First-principles data

## Ir substituting for Ru in amorphous Ru₅₀Ta₅₀, unweighted average over sites
RPBE on r2SCAN geometries results
remark: not checked against measurements; a learned potential made the glass; only 2 sites gave a value; sites were chosen for an easy hop of the host's atom
impurity–vacancy binding energy with a neighboring V_Ru (positive values mean attraction): 0.06 eV
migration barrier into a neighboring Ru vacancy: 0.82 eV

## Ir substituting for Ru in amorphous Ru₇₂B₂₈, unweighted average over sites
RPBE on r2SCAN geometries results
remark: not checked against measurements; a learned potential made the glass; sites were chosen for an easy hop of the host's atom
impurity–vacancy binding energy with a neighboring V_Ru (positive values mean attraction): 0.06 eV
migration barrier into a neighboring Ru vacancy: 0.69 eV

## Ti substituting for Ru in amorphous Ru₃₇Ta₃₇N₂₆, unweighted average over sites
PBEsol on r2SCAN geometries results
remark: not checked against measurements; a learned potential made the glass; some hops differ from the host atom's; only 1 site gave a value; sites were chosen for an easy hop of the host's atom
impurity–vacancy binding energy with a neighboring V_Ru (positive values mean attraction): 0.13 eV
vacancy-assisted diffusion activation energy measured from the Ru self-diffusion value (difference of migration barriers, less the binding to the vacancy): -1.55 eV

## Cu substituting for Ru in amorphous Ru₃₇Ta₃₇N₂₆, unweighted average over sites
DFT-r2SCAN results
remark: not checked against measurements; a learned potential made the glass; only 1 site gave a value; sites were chosen for an easy hop of the host's atom
impurity–vacancy binding energy with a neighboring V_Ru (positive values mean attraction): 0.25 eV
vacancy-assisted diffusion activation energy measured from the Ru self-diffusion value (difference of migration barriers, less the binding to the vacancy): -1.20 eV

## Cu substituting for Ru in amorphous Ru₈₀P₂₀, unweighted average over sites
PBEsol on r2SCAN geometries results
remark: not checked against measurements; a learned potential made the glass; sites were chosen for an easy hop of the host's atom
impurity–vacancy binding energy with a neighboring V_Ru (positive values mean attraction): 0.14 eV
migration barrier into a neighboring Ru vacancy: 0.49 eV

## W on Ru's site in amorphous Ru80P20, mean over sites
PBEsol on r2SCAN geometries results
remark: not checked against measurements; a learned potential made the glass; sites were chosen for an easy hop of the host's atom
impurity–vacancy binding energy with a neighboring V_Ru (positive values mean attraction): 0.03 eV
migration barrier into a neighboring Ru vacancy: 0.72 eV

## Ir on Ru's site in amorphous Ru50Zr50, mean over sites
PBEsol on r2SCAN geometries results
remark: not checked against measurements; a learned potential made the glass; sites were chosen for an easy hop of the host's atom
impurity–vacancy binding energy with a neighboring V_Ru (positive values mean attraction): 0.02 eV
migration barrier into a neighboring Ru vacancy: 1.12 eV

## Mo on Ru's site in amorphous Ru50Ti50, mean over sites
RPBE on r2SCAN geometries results
remark: not checked against measurements; a learned potential made the glass; sites were chosen for an easy hop of the host's atom
impurity–vacancy binding energy with a neighboring V_Ru (positive values mean attraction): -0.14 eV
migration barrier into a neighboring Ru vacancy: 0.54 eV

## Mo substituting for Ru in amorphous Ru₅₀Zr₅₀, unweighted average over sites
DFT-r2SCAN results
remark: not checked against measurements; a learned potential made the glass; some hops differ from the host atom's; sites were chosen for an easy hop of the host's atom
impurity–vacancy binding energy with a neighboring V_Ru (positive values mean attraction): -0.16 eV

## Zr substituting for Ru in amorphous Ru₅₀Ta₅₀, unweighted average over sites
PBEsol on r2SCAN geometries results
remark: not checked against measurements; a learned potential made the glass; some hops differ from the host atom's; only 2 sites gave a value; sites were chosen for an easy hop of the host's atom
impurity–vacancy binding energy with a neighboring V_Ru (positive values mean attraction): 0.51 eV

## Rh on Ru's site in amorphous Ru46W28N26, mean over sites
PBEsol on r2SCAN geometries results
remark: not checked against measurements; a learned potential made the glass; only 2 sites gave a value; sites were chosen for an easy hop of the host's atom
impurity–vacancy binding energy with a neighboring V_Ru (positive values mean attraction): 0.12 eV

## Ge substituting for Ru in amorphous Ru₅₀Ta₅₀, unweighted average over sites
PBEsol on r2SCAN geometries results
remark: not checked against measurements; a learned potential made the glass; only 1 site gave a value; sites were chosen for an easy hop of the host's atom
impurity–vacancy binding energy with a neighboring V_Ru (positive values mean attraction): 0.23 eV
migration barrier into a neighboring Ru vacancy: 0.94 eV

## W substituting for Ru in amorphous Ru₇₂B₂₈, unweighted average over sites
PBEsol on r2SCAN geometries results
remark: not checked against measurements; a learned potential made the glass; sites were chosen for an easy hop of the host's atom
impurity–vacancy binding energy with a neighboring V_Ru (positive values mean attraction): 0.08 eV